DFT results

| formula | space group | method | remark | energy relative to the composition-weighted average of InN and InAs in their P63mc forms [meV/atom] |
|---|---|---|---|---|
| trigonal In6As5N | P31m | DFT (LDA) | doubtful: it includes the strain energy of another functional's geometry | 47.68 |